Calculated properties

ωB97M-V//r2SCAN+rVV10 gives BuNH2 adsorbed on amorphous HfO2 with 6.7 OH per nm² (coverage 0.84 × 10¹⁴ cm⁻², molecular state) (remark: not checked against measurements; one small patch, and a learned potential made the glass) an adsorption energy (negative if bound) of -1.58 eV.
r2SCAN + Boltzmann transport with a constant mean free path gives Ga₆La in No. 125 (structure optimized with r2SCAN) (remark: not checked against measurements) a transverse orbital magnetoresistance Δρ/ρ (averaged over three axes, with field times mean free path at 100 T nm) of 4.2 %, a transverse orbital magnetoresistance Δρ/ρ (averaged over three axes, with field times mean free path at 1000 T nm) of 97 %, a longitudinal orbital magnetoresistance Δρ/ρ (averaged over three axes, with field times mean free path at 100 T nm) of 0.45 % and a longitudinal orbital magnetoresistance Δρ/ρ (averaged over three axes, with field times mean free path at 1000 T nm) of 5.7 %.
HSE predicts that an O atom (bonded to 2 Si at 1.61 to 1.62 Å with an angle of 160°; at the interface) in a stack of SiO₂ on fully relaxed (001) Si₀.₂₅Ge₀.₇₅ (remark: one small model of the interface; the alloy is an ordered stand-in) has an intrinsic-atomic-orbital (IAO) charge of O (ground state) of -0.92 e.
RPBE gives a single Mo adatom at a B step (with a triangular microfacet) of Rh(111) (remark: the adatom is metastable, as it's lower once it enters or rearranges the surface) an energy at the step's foot relative to the terrace of -0.750 eV.
r2SCAN+rVV10 predicts that the reaction [C2H5O]* + Hf(MeCp)2Me(OMe) → Me* + [C2H5O]Hf(MeCp)2(OMe) (Hf(MeCp)2Me(OMe) = methoxo(methyl)bis(methylcyclopentadienyl)hafnium) at a full inhibitor layer of ethanol (bound by EtOH → C2H5O* + ½ H2; 4.7 per nm²), less one molecule per cell, on Cu(111) (clean surface) (1.48 nm² surface unit cell) (remark: not checked against measurements; a higher saddle may lie on the way; an unconfirmed saddle) has a transition-state energy (relative to the separated reactants) of 0.20 eV and an activation barrier (from the adsorbed state) of 1.15 eV.
DFT-LDA predicts that Ruddlesden-Popper Ba4Hf3O10 (stress-free, space group I4/mmm, the ideal Ruddlesden-Popper cell's axes a ≤ b) (remark: the same calculation in r2SCAN+rVV10 missed its lab check; its symmetry isn't settled) has a soft-mode frequency along a of 103 cm-1, a soft-mode frequency along b of 103 cm-1, a soft-mode frequency along c of 118 cm-1, a soft-mode share of the ionic permittivity along a of 0.18, a soft-mode share of the ionic permittivity along b of 0.18 and a soft-mode share of the ionic permittivity along c of 0.10.
r2SCAN+rVV10 predicts that the reaction Zr-O + H2 → Zr-H + H-O of one molecule with one Zr-O bond in amorphous ZrO2 (at one 2.12 Å bond picked as typical, with the attacked Zr bonded to 7 O, and the leaving O to 3 Zr at angles of 107° and 108° to the bond, with the molecule beside it, before it reacts) (remark: a learned potential made the glass) has a Bader charge of the attacked Zr of 2.66 e, a Bader charge of the leaving O of -1.31 e, a Bader charge of the molecule's attacking H of 0.00 e and a Bader charge of the transferred H of -0.01 e.
HSE06 on r2SCAN+rVV10 geometries gives Al-substituted Pbca ZrO₂ (antipolar orthorhombic), Al/(all cations) = 6.25%, compensating O vacancy site fraction = 1.56% (epitaxially strained to the (001) plane of the polar phase at +3% biaxial strain, in its own lowest-energy orientation, single Zr₃₀Al₂O₆₃ SQS) (remark: not checked against measurements) an energy relative to the monoclinic film of 137.2 meV per formula unit.
harmonic transition-state theory on RPBE//rev-vdW-DF2 gives *Al(CH₃)₃Br → *Al(CH₃)₃ + *Br over W(110) (remark: no saddle, as the path falls straight to the products; further bonds break past the saddle) a log10 of the backward rate constant in s⁻¹ (300 °C, per site at unit coverages) of 11.8.
RPBE//rev-vdW-DF2 gives the surface dissociation step CH₃CH(CH₃)NCCH* + * → CH₃C(CH₃)NCCH* + H* on Co/Si-terminated CoSi(100) (remark: not checked against measurements) a reaction energy (each species adsorbed separately) of 0.61 eV.
r2SCAN with semicore states predicts that a Zn atom (bonded to 4 O at 1.90 to 2.19 Å) in a-InZnO (In:Zn = 1:1) (no defects, quench #2) (remark: such values missed their lab check; a learned potential made the glass; the sign means little, as η is near 1) has a quadrupole coupling C_Q of ⁶⁷Zn of 31.2 MHz.
r2SCAN-D4//ωB97X-D3(BJ) gives the product complex (PC) for the ligand exchange InCl₃(g) + AlI₃(g) → InCl₂I(g) + AlClI₂(g) (singlet spin state) (remark: not checked against measurements) an enthalpy at 298 K relative to the separated reactants of -170.0 kJ/mol.